First-principles data

MnFeGe (space group Pmmn), (010) surface, 7.5 Å film by PBEsol+SOC -> E_vac − E_F 4.59 eV
cubic TaMn2Ge(110) (space group Fm-3m), 6.2 Å thick layer by PBEsol -> E_vac − E_F 4.56 eV
rhombohedral La8Ir3(0001) (space group R-3), 8.1 Å thick layer by PBEsol -> E_vac − E_F 2.36 eV
monoclinic Zr2PtGe(100) (space group P2_1/m), 10.2 Å thick layer by LDA -> E_vac − E_F 4.11 eV
Mo2RhNi (space group I4/mmm), (100) surface, 3.7 Å film by PBEsol -> E_vac − E_F 4.50 eV
AcPtI, point defect I(Pt)^× in a sheet, 24-atom supercell by r2SCAN (remark: doubtful) -> E_vac − E_F 4.32 eV
orthorhombic Au2ZnAl2(010) (space group Pmmn), 4.3 Å thick layer by HSE06 -> E_vac − E_F 4.39 eV
orthorhombic V4Ni2P3(010) (space group Amm2), 20.9 Å thick layer by r2SCAN -> E_vac − E_F 4.12 eV
Ba2In3Bi2, (100) slab, roughly 12 angstroms thick, using the ordered phase's crystallographic axes, outermost bismuth atoms replaced by lead by LDA -> E_vac − E_F 3.16 eV
orthorhombic Ag3InSn2(010) (space group Cmcm), 4.3 Å thick layer by r2SCAN -> E_vac − E_F 4.23 eV
MgTiN2 (space group R-3m), (10-10) surface, 6.1 Å film by r2SCAN+D3(BJ) -> E_vac − E_F 4.26 eV
tetragonal Zr5Mo(101) (space group P4/mmm), 6.4 Å thick layer by r2SCAN -> E_vac − E_F 3.39 eV
tetragonal CaV2Ga4(101) (space group I4/mmm), 4.0 Å thick layer by HSE06 -> E_vac − E_F 4.49 eV
tetragonal BaPdZnSb2(110) (space group P4/nmm), 4.8 Å thick layer by vdW-DF2 -> E_vac − E_F 3.27 eV
trigonal CaScCu2Ga2(11-20) (space group P-3m1), 8.6 Å thick layer by r2SCAN+D3(BJ)-ATM -> E_vac − E_F 4.03 eV
CaBe2Ge2-type ThCo2P2(100), 6.0 Å thick layer by HSE06 (remark: doubtful) -> E_vac − E_F 3.84 eV
CuAl8, (100) film, about 8 Å thick ({110} on the underlying cubic axes) by LDA -> E_vac − E_F 3.77 eV
FeCo4Ni8 (space group C2/m), (110) surface, 9.5 Å film by HSE06 -> E_vac − E_F 4.21 eV
monoclinic TaW2S6 (space group Cm), isolated sheet, 1-layer by rVV10 -> E_vac − E_F 5.81 eV
Nb2Co, (101) slab, ca. 10 Å thick by PBEsol -> E_vac − E_F 4.18 eV
Zr2Nb, (100) slab, ca. 8 Å thick, outermost niobium exchanged for vanadium by HSE06 -> E_vac − E_F 3.24 eV
TiCu2 (space group P6/mmm), (10-10) surface, 7.3 Å film by r2SCAN -> E_vac − E_F 4.83 eV
monoclinic Ta2CrS6 (space group C2/m), isolated sheet, 1-layer by PBEsol -> E_vac − E_F 5.43 eV
MgV5Ru6, (001) slab, t_film ≈ 13 Å, surface ∥ parent {110}_cubic, outermost Ru → Fe by PBEsol (remark: doubtful) -> E_vac − E_F 4.73 eV
rhombohedral Ba2AgSi(11-20) (space group R3m), 4.6 Å thick layer by r2SCAN+SOC -> E_vac − E_F 2.44 eV
tetragonal Ta2Nb(100) (space group I4/mmm), 9.8 Å thick layer by PBEsol -> E_vac − E_F 3.82 eV
hexagonal Sc3Ru2PdIn3(10-10) (space group P-62m), 19.8 Å thick layer by HSE06 -> E_vac − E_F 3.76 eV
monoclinic Y3Cu4Zn2(010) (space group C2/m), 8.5 Å thick layer by HSE06 -> E_vac − E_F 3.42 eV
tetragonal Y2NiZn(110) (space group P4/mmm), 4.8 Å thick layer by HSE06 -> E_vac − E_F 3.23 eV
RhNi3, (100) slab, ~8 Å slab cut parallel to {0001} of the hexagonal parent structure, with Co occupying the outermost Ni sites by r2SCAN -> E_vac − E_F 5.04 eV
monoclinic Au5Zn2Al2(110) (space group C2/m), 8.2 Å thick layer by r2SCAN+SOC -> E_vac − E_F 4.67 eV
TaPd2 (space group I4/mmm), (001) surface, 12.5 Å film by r2SCAN+SOC -> E_vac − E_F 5.10 eV